Simulation summary

Formula	System	Theory	Remark	Result
bond scission NH3(a) → NH2(a) + H(a) on Mo(110) with an ethylbenzene adlayer of 1.7 molecules/nm²	1.75 nm² cell, PhEt: ethylbenzene	optB88-vdW//rev-vdW-DF2	the same calculation in rev-vdW-DF2 missed its lab check on clean surfaces' barriers; the search may have missed a lower arrangement of the layer	reaction barrier measured from the adsorbed reactant 0.75 eV; activation barrier for the back reaction starting from separately adsorbed products 1.70 eV
CH3OH* → CH3O* + H* on Al/Co-terminated CoAl(110)	-	rev-vdW-DF2	this method missed its lab check	reaction barrier measured from the adsorbed reactant 0.44 eV; TS energy vs. gas-phase reactant -0.18 eV
dissociation of adsorbed CH2NCHC(CH2)O into adsorbed CH2C(O)CHNCH and H on Cu(111)	-	r2SCAN+rVV10//rev-vdW-DF2	the same calculation in rev-vdW-DF2 missed its lab check	reaction barrier measured from the adsorbed reactant 1.37 eV
CH3CH2CH2CH2(a) → CH3CH2CH2CH(a) + H(a) step on the C49-TiSi2(021) slab terminated by Si (bulk cell with a < c < b)	-	r2SCAN+rVV10//rev-vdW-DF2	the same calculation in rev-vdW-DF2 missed its lab check	reaction barrier measured from the adsorbed reactant 1.03 eV
dissociation of adsorbed HCOO into adsorbed CO2 and H on W(110)	-	RPBE//rev-vdW-DF2	-	reaction barrier measured from the adsorbed reactant 0.44 eV
reaction Al(iPr-amd)* → Al* + iPr-amd* on Al/Ni-terminated NiAl(110)	iPr-amd: N,N'-diisopropylacetamidinate	RPBE//rev-vdW-DF2	-	reaction barrier measured from the adsorbed reactant 3.01 eV
dissociation of adsorbed C2H5 into adsorbed C2H4 and H on Ni(111)	-	optB88-vdW//rev-vdW-DF2	the same calculation in rev-vdW-DF2 missed its lab check	reaction barrier measured from the adsorbed reactant 0.31 eV
the reaction Rh(CH2CHCH2)2* → Rh(CH2CHCH2)* + CH2CHCH2* on Al/Rh-terminated RhAl(110)	-	rev-vdW-DF2	this method missed its lab check	reaction barrier measured from the adsorbed reactant 0.68 eV
the reaction Rh(C2H4)2(Cp)* → Rh(cyclo[CCHCHCHCH])(C2H4)2* + H* on Rh(111) precovered with 5.7 NH per nm²	1.57 nm² cell	optB88-vdW//rev-vdW-DF2	the same calculation in rev-vdW-DF2 missed its lab check on clean surfaces' barriers	reaction barrier measured from the adsorbed reactant 0.98 eV
c-[C(C(C)(CH3))CHCHC(CH2)CHCH]* → c-[C(C(C)(CH2))CHCHC(CH2)CHCH]* + H* on Ru(0001)	-	r2SCAN+rVV10//rev-vdW-DF2	the same calculation in rev-vdW-DF2 missed its lab check	reaction barrier measured from the adsorbed reactant 0.79 eV
AlH(CH3)2Br* → AlH(CH3)Br* + CH3* step on the Al-terminated (110) facet of γ-TiAl	-	RPBE//rev-vdW-DF2	a bond is so stretched that an adsorbate may be little more than its pieces; further bonds break past the saddle	reaction barrier measured from the adsorbed reactant 0.30 eV
reaction CpH* → (Cp)* + H* on Mo/N-terminated β-Mo2N(001)	-	RPBE//rev-vdW-DF2	-	reaction barrier measured from the adsorbed reactant 1.26 eV; TS energy vs. gas-phase reactant 0.08 eV